First-principles data

r2SCAN run on tetragonal NdRh4B4 (space group P4_2/nmc, #137) finished: slope of ω(P) for the highest-energy phonon = 6.1 cm-1/GPa, mode gamma of the highest-energy phonon = 2.03, lowest mode Grüneisen constant from 50 cm-1 upwards = 0.7, B0 = 236 GPa